First-principles data

Calculations on a TiO2(112) [I41/amd]/Ag2ZnSnS4(001) stack with r2SCAN+rVV10 yield a work of separation of 0.42 J m⁻², a closest atomic contact across the interface of 2.35 Å and a dipole potential step across the interface of 0.32 eV.
With r2SCAN+rVV10, we obtain for a LaMg3(110)/AlP(110) stack (remark: this method failed a lab check: work of separation) a work of separation of 1.73 J m⁻².
Calculations on the Pd(001)/PdCoO2(01−11) (delafossite type) interface with r2SCAN+rVV10 yield a work of separation of 2.13 J m⁻², a W_adh (upper limit 2 × metal surface energy) of 2.13 J m⁻², a Young's contact angle of 89 degrees and an interfacial spacing d of 1.43 Å.
Calculations on a LaPt2(110)/rhombohedral LaAlO3(10-14) stack with r2SCAN+rVV10 (remark: this method failed a lab check: work of separation) yield a work of separation of 1.81 J m⁻².
Calculations on an Au2O3(010)/CaSnF6(01-12) stack with r2SCAN+rVV10 yield a work of separation of 0.79 J m⁻², a closest atomic contact across the interface of 2.06 Å and a dipole potential step across the interface of -0.67 eV.
With r2SCAN+rVV10, we obtain for a RuSi(110)/Li2AgSb(110) stack a work of separation of 1.99 J m⁻², a closest atomic contact across the interface of 2.49 Å and a dipole potential step across the interface of 1.40 eV.
Calculations on a PtCoO2(0001)/Ta2O5(100) stack with r2SCAN+rVV10 (remark: this method failed a lab check: work of separation) yield a work of separation of 2.72 J m⁻².
Calculations on a Zn3Mo2O9(001)/K2PtCl4(100) stack with r2SCAN+rVV10 yield a work of separation of 0.40 J m⁻², a closest atomic contact across the interface of 2.70 Å and a dipole potential step across the interface of 1.55 eV.
With r2SCAN+rVV10, we obtain for an In(101)/BaZnO2(10-10) stack (remark: this method failed a lab check: work of separation) a work of separation of 0.98 J m⁻².
With r2SCAN+rVV10, we obtain for Pmn21 WTe2(001) on F-43m AlP(110) (remark: this method failed a lab check: work of separation) a work of separation of 0.25 J m⁻².
Calculations on a ZrSiSe(001)/SrSiO3(11-1) stack with r2SCAN+rVV10 (remark: this method failed a lab check: work of separation) yield a work of separation of 0.54 J m⁻².
Calculations on Fd-3m NdMg2(111) on Pnma GdAlO3(110) with r2SCAN+rVV10 (remark: this method failed a lab check: work of separation) yield a work of separation of 1.46 J m⁻².
With r2SCAN+rVV10, we obtain for a LaLuO3(111)/AlN(10-10) stack a work of separation of 2.28 J m⁻², a closest atomic contact across the interface of 1.75 Å and a dipole potential step across the interface of -1.74 eV.
Calculations on a CaMg2Bi2(0001)/rhombohedral CuAlO2(01-12) stack with r2SCAN+rVV10 yield a work of separation of 0.74 J m⁻², a closest atomic contact across the interface of 2.08 Å and a dipole potential step across the interface of 0.31 eV.
With r2SCAN+rVV10, we obtain for a Ti3AlC(111)/CoSi2(111) stack a work of separation of 4.03 J m⁻², a closest atomic contact across the interface of 2.42 Å and a contact potential difference Φ(Ti3AlC) − Φ(CoSi2) of -0.81 eV.
Calculations on Pnma NiGe(101) on I4/mmm TaNi2(112) with r2SCAN+rVV10 yield a work of separation of 3.70 J m⁻², a closest atomic contact across the interface of 2.28 Å and a contact potential difference Φ(NiGe) − Φ(TaNi2) of 0.89 eV.
With r2SCAN+rVV10, we obtain for a Pt3Si(110)/Ni3Sn4(100) stack a work of separation of 2.96 J m⁻², a closest atomic contact across the interface of 2.21 Å and a contact potential difference Φ(Pt3Si) − Φ(Ni3Sn4) of 1.07 eV.
Calculations on the Bi(0001)/HfO2(101) (tetragonal zirconia structure) interface with r2SCAN+rVV10 (remark: this method failed a lab check: a work of adhesion's change between two substrates) yield a work of separation of 0.34 J m⁻², a W_adh (upper limit 2 × metal surface energy) of 0.34 J m⁻² and a Young's contact angle of 84 degrees.
With r2SCAN+rVV10, we obtain for a BaSrTi2O6(100) [perovskite (110)]/ScPdSb(110) stack a work of separation of 1.59 J m⁻², a closest atomic contact across the interface of 1.95 Å and a dipole potential step across the interface of -0.26 eV.
With r2SCAN+rVV10, we obtain for a Sr4P2O(001)/MgO(100) stack a work of separation of 0.53 J m⁻², a closest atomic contact across the interface of 2.65 Å and a dipole potential step across the interface of 0.15 eV.
Calculations on Pm-3m RbAu(110) on Pm-3m RbHgF3(110) with r2SCAN+rVV10 yield a work of separation of 1.70 J m⁻², a closest atomic contact across the interface of 2.59 Å and a dipole potential step across the interface of -2.07 eV.
Calculations on the Al(001)/TiSi-terminated Ti5Si3(10−11) (Mn5Si3 type) interface with r2SCAN+rVV10 (remark: this method failed its lab check) yield a work of separation of 2.70 J m⁻², a W_adh (upper limit 2 × metal surface energy) of 2.39 J m⁻² and a Young's contact angle of 0 degrees.
Calculations on a Cr5B3(001)/t-ZrO2(100) stack with r2SCAN+rVV10 (remark: this method failed a lab check: work of separation) yield a work of separation of 2.61 J m⁻².
Calculations on a Sb2Te(0001)/hexagonal CuAlO2(10-10) stack with r2SCAN+rVV10 (remark: this method failed a lab check: work of separation) yield a work of separation of 0.45 J m⁻².
Calculations on Pm-3m RbHgF3(100) on Fm-3m NaI(100) with r2SCAN+rVV10 yield a work of separation of 0.88 J m⁻², a closest atomic contact across the interface of 2.31 Å and a dipole potential step across the interface of -1.04 eV.
With r2SCAN+rVV10, we obtain for a HgIn(01-12)/K2PtCl6(100) stack (remark: this method failed a lab check: work of separation) a work of separation of 0.23 J m⁻².
With r2SCAN+rVV10, we obtain for a PrHg(110)/Y2SiO5(20-1) stack (remark: this method failed a lab check: work of separation) a work of separation of 1.57 J m⁻².
Calculations on the Cr(110)/WO2(100) (tugarinovite type) interface with r2SCAN+rVV10 yield a work of separation of 2.84 J m⁻², a W_adh (upper limit 2 × metal surface energy) of 2.84 J m⁻², a Young's contact angle of 95 degrees and an interfacial spacing d of 1.47 Å.
Calculations on Pm-3m TiIr3(100) on Pnma SrRuO3(010) with r2SCAN+rVV10 yield a work of separation of 4.86 J m⁻², a closest atomic contact across the interface of 1.88 Å and a contact potential difference Φ(TiIr3) − Φ(SrRuO3) of 0.28 eV.
With r2SCAN+rVV10, we obtain for a MgCu2(111)/Ni3Sn4(001) stack a work of separation of 2.46 J m⁻², a closest atomic contact across the interface of 2.35 Å and a contact potential difference Φ(MgCu2) − Φ(Ni3Sn4) of 0.23 eV.
Calculations on an α-W(110)/Ca2Nb2O7(110) stack with r2SCAN+rVV10 (remark: this method failed a lab check: work of separation) yield a work of separation of 1.09 J m⁻².
With r2SCAN+rVV10, we obtain for P6/mmm YGa2(11-20) on Pbam Pb3O4(110) (remark: this method failed a lab check: work of separation) a work of separation of 1.45 J m⁻².